We ran r2SCAN+rVV10 on r2SCAN geometries on cleavage along a (111) plane doped with Ni at Al sites in aluminum (#225) (Ni coverage 3.63 atoms nm⁻² or 1 per 4 primitive 1×1 cells, no net cell charge, cleavage through a 2.30 Å interlayer gap) (remark: not checked against measurements) and found that its ideal work of separation to form two relaxed surfaces is 2.31 J/m^2.
We ran transition-state theory on r2SCAN+rVV10 on the reaction Mo(cht)(CO)3 → Mo(cht)(CO)2* + CO* (Mo(cht)(CO)3 = tricarbonyl(cycloheptatriene)molybdenum) at a full inhibitor layer of pyridine (bound by pyridine → C5H4N* + ½ H2; 4.6 per nm²) on bare Mo(110) surface (A = 1.54 nm², P = 10 Pa) (remark: not checked against measurements; a spectator ligand has slipped on or left its metal; from a constrained structure, not a true saddle; the inhibitors move aside, over an unknown barrier; the top may be a constrained point on the way into the layer; with estimated vibrations) and found that its log10 of the net rate per site in s⁻¹ at 150 °C, ignoring competing reactions is -31.5, its log10 of the net rate per site in s⁻¹ at 250 °C, ignoring competing reactions is -26.1 and its log10 of the net rate per site in s⁻¹ at 350 °C, ignoring competing reactions is -22.5.
When an O atom (bonded to 4 Zn; 2.84 Å from the defect) at an O vacancy holding two H (charge +2; as one H on metal and a hydroxyl; the missing O was bonded to 1 In and 3 Zn; nearest metals Zn at 1.9 Å, Zn at 2.2 Å, In at 2.3 Å, Zn at 2.8 Å and Zn at 3.1 Å) in amorphous InZnO_x (In/Zn = 1/5) is calculated with DFT (r2SCAN) (remark: such values missed their lab check; a learned potential made the glass), the C_Q(¹⁷O) is 1.88 MHz and the EFG asymmetry parameter η is 0.38.
We ran r2SCAN (VASP) on the Zr-on-Ge substitutional defect at the (0001)-plane I3 (T2) SF in germanium (#194) (defect charge of 0) (remark: not checked against measurements; a lower structure may be missing) and found that its E_seg at the site nearest the fault plane, negative for binding is 0.338 eV, its E_seg at the most stable site near the fault, negative for binding is -0.005 eV and its Δγ per 1% of sites (dilute random solution estimate) is 14.5 mJ/m².
We ran r2SCAN+rVV10 on the reaction MoO2Cl2 → MoO2Cl* + Cl* at a full inhibitor layer of acetic acid (bound by AcOH → C2H3O2* + ½ H2; 7.6 per nm²) on bare Ru(0001) surface (surface cell area 1.57 nm²) (remark: not checked against measurements; the adsorbed precursor is ionized, so this holds only at about one per cell; the inhibitors move aside, over an unknown barrier) and found that its activation barrier from the adsorbed state is 1.38 eV.
We ran hybrid DFT (HSE06) on an O vacancy in an m-HfO2(010) stack contacted on both sides by Mo(110) electrodes (N = 9.4×10¹³ cm⁻², 2.2 Å from the electrode's outermost plane at interface 2, site with 2 Hf and 1 Mo bonds) (remark: one site in one model; not checked against measurements) and found that its E_f at the electrode's E_F (O2 molecule reference) is 4.25 eV, its O scavenging energy, site to electrode interstitial (negative if favorable) is 3.77 eV and its relocation energy of oxygen from this site to the nearest interface (negative if favorable) is -0.47 eV.
When the reaction O-H* + Ru(EtCp)(dmpd) → O-Ru(EtCp)* + Hdmpd (Ru(EtCp)(dmpd) = (2,4-dimethylpentadienyl)(ethylcyclopentadienyl)ruthenium) at a full inhibitor layer of bis(dimethylamino)dimethylsilane (bound by SiMe2(NMe2)2 + H* → SiC4H12N* + C2H7N; 0.7 per nm²) on methylated amorphous SiO2 (a model of SiOCH), with 2.8 Si-CH3 and 1.4 OH per nm² (1.45 nm² cell) is calculated with rev-vdW-DF2//r2SCAN+rVV10 (remark: not checked against measurements; one patch of a glass that a learned potential made; the slab may have a lower form; the top may be a constrained point on the way into the layer), the ΔE_TS (vs. separated reactants) is 1.23 eV and the shift of the transition-state energy by the inhibitor, inhibited less uninhibited surface, each at its best site is 0.75 eV.
When the neutral loss of MnO from rearranged gaseous MnOBr⁺ yielding Br⁺ is calculated with ωB97M-V//ωB97X-D3(BJ) (remark: not checked against measurements), the E_diss at 0 K is 5.43 eV.
We ran rev-vdW-DF2 on an antiparallel PtSe2 bilayer undergoing an interlayer translation from the AbC AcB to the AbC BaC registry (under -4% biaxial strain, stacking listed bottom to top, anions in uppercase) (remark: not checked against measurements; sensitive to the choice of valence shells) and found that its energy per unit area required to separate the layers is 20.61 meV/Å², its interlayer sliding barrier is 22.22 meV per unit cell, its activation energy per unit area for layer sliding is 2.020 meV/Å² and its max. interlayer shear stress is 502 MPa.
We ran PBEsol on r2SCAN geometries on interstitial Ru in amorphous Cu50Ta50 (optimized from starting points in the largest free-volume pockets, avg. over sites) (remark: not checked against measurements; a learned potential made the glass) and found that its solution energy relative to bulk Ru is 0.22 eV.
When vacant O site near the boundary between non-crystalline HfO2 and non-crystalline InGaZn4O7 (a-InGaZn4O7 side, 0.6 Å from interface 1, local coordination 1 Ga + 1 Hf + 1 Zn, Fermi level at the valence band maximum of a-InGaZn4O7, O2 molecule reference) is calculated with hybrid DFT (HSE06) (remark: one site in one model; not converged with the cell's size; not checked against measurements), the formation energy of the defect with charge q = +1 is 2.09 eV.
We ran DFT (r2SCAN) on the point defect Ni_i in cuprite copper(I) oxide (remark: a lower state may be missing) and found that its unpaired electron count at charge +1 is 1, its unpaired electron count at charge 0 is 0.0 and its Ni local moment for q = +1 (PAW sphere) is 0.58 μ_B.
When ReO2H⁻(g) → Re(O)H⁻(g) + O(g) is calculated with ωB97M-V//ωB97X-D3(BJ) (remark: not checked against measurements), the E_diss at 0 K is 7.86 eV.
We ran DD-r2SCAN on the point defect Cr_Al in α-aluminum oxide (μ_tot(q = +2) = 1 μB, μ_tot(q = +1) = 2 μB) (remark: such values missed their lab check) and found that its vertical emission energy for radiative capture of an electron by the defect in charge state +2 is 8.20 eV and its E_opt (vertical), hole photoionization to the valence band from charge +2 is 1.94 eV.
When the band of the bend of SiH bonded to two Cl and Ge (the lower in wavenumber of 2 such; one mode per cell) at the reacting site after the step SiH2Cl2(g) → SiHCl2* + H* (at two bonded surface atoms (bare Ge and bare Ge)) on otherwise H-passivated (110) surface of Si (1.3 nm² surface cell) is calculated with rev-vdW-DF2 (remark: not checked against measurements; the product may have lower forms), the IR intensity per cell with the field normal to the surface is 63 km/mol.
We ran PBE0-D3(BJ)//ωB97X-D3(BJ) on the bimolecular gas-phase abstraction step SiH3 + SiBr4 → SiH3Br + SiBr3 and found that its molar reaction enthalpy Δ_rH at T = 298 K is -19.9 kJ mol⁻¹.
When the H-transfer step from adsorbed CHCHCHCHCHCO to the Rh(111) surface, CHCHCHCHCHCO* → CCHCHCHCHCO* + H* is calculated with harmonic transition-state theory on RPBE//rev-vdW-DF2, the log10 of the forward rate constant in s⁻¹ at 200 °C is 10.2, the log10 of the forward rate constant in s⁻¹ at 300 °C is 10.8, the log10 of the forward rate constant in s⁻¹ at 400 °C is 11.1 and the common logarithm of the rate constant of the back reaction in s⁻¹ per site, at 300 °C and unit coverages is 8.1.
We ran r2SCAN+rVV10 on anatase TiO2:Sc,H (1 Sc replacing Ti, 1 interstitial H, 8-formula-unit cell) (minimum-energy configuration among those examined, no residual stress, sp. gr. Cm) (remark: not checked against measurements) and found that its O contribution to the valence band maximum is 0.97 and its Ti contribution to the conduction band minimum is 0.97.
When P on Si's site next to interstitial H in 4H-SiC (P63mc) (on the quasi-cubic site of Si, net spin 0 μB at charge +2 and 1 μB at charge +1, in a metastable form at charge +1) is calculated with HISS (remark: one charge is never the lowest (negative U); it has rearranged away from the named sites; the pair isn't bound at some charges; such values missed their lab check), the Franck–Condon shift d_FC in charge state +2, from the geometry of charge state +1 is 0.85 eV.
When the initial uptake of RuO4 after the inhibitor 1,2,4-triazole (100 Pa; a layer with a one-molecule gap in each cell wherever it stays) on adsorbate-free Cu(111) against model SiOCH (methylated a-SiO2, 2.8 Si-bound CH3 and 1.4 OH per square nanometre) (P_prec = 10 Pa) is calculated with transition-state theory on optB88-vdW//r2SCAN+rVV10 (no better than guessing on published processes) (remark: r2SCAN+rVV10 missed its lab check on sticking probabilities; first steps on ideal surfaces, not a film's selectivity; one patch of a glass that a learned potential made; the slab may have a lower form; this approach missed its lab check on selectivity; uptake on Cu(111) may be too high; uptake on SiOCH may be too low), the log10 of the uptake selectivity for Cu(111) over SiOCH (ratio of rates) at 150 °C is 12.0, the log10 of the uptake selectivity for Cu(111) over SiOCH (ratio of rates) at 250 °C is 10.5 and the log10 of the uptake selectivity for Cu(111) over SiOCH (ratio of rates) at 350 °C is 9.5.
We ran DFT (r2SCAN) on glide on (111) with slip vector 1/2[1-10] in boron nitride (#216) (shuffle set, 2% biaxial tensile strain in the slip plane) (remark: not checked against measurements) and found that its unstable stacking-fault energy, relaxed only along the normal is 7535 mJ/m², its position of the unstable stacking fault as a fraction of the slip vector (normal relaxation only) is 0.5 and its ideal shear strength (atoms relaxed only normal to the slip plane) is 94.30 GPa.
We ran rev-vdW-DF2 on AlH2(EtCp) adsorbed on Al/Ni-terminated NiAl(110) (remark: this method missed its lab check on binding energies; some starts fell apart, so it may be short-lived) and found that its Gibbs free energy change on adsorption (harmonic) at 200 °C and 10 Pa is -0.93 eV, its Gibbs free energy change on adsorption (harmonic) at 300 °C and 10 Pa is -0.65 eV and its Gibbs free energy change on adsorption (harmonic) at 400 °C and 10 Pa is -0.39 eV.
When an In atom (bonded to 5 O at 2.09 to 2.24 Å) in a-In–Ga–Zn–O with cation ratio In:Ga:Zn = 2:2:1 (quenched, defect-free, sample ID 8) is calculated with HSE06 on r2SCAN geometries (remark: such values missed their lab check, which had only other elements; a learned potential made the glass), the C_Q (e²qQ/h) of ¹¹⁵In is 203 MHz.
We ran r2SCAN+rVV10 on the reaction N-H* + GeH4 → N-GeH3* + H2 on NH2/OH/NH-terminated amorphous Si2N2O (1.7, 3.4 and 3.4 groups/nm², respectively) (surface cell area 1.18 nm²) (remark: one patch of a glass that a learned potential made; the slab has a lower form) and found that its Bader charge on the reacting N atom in the transition state is -1.53 e and its Bader charge on the reacting Ge atom in the transition state is 1.50 e.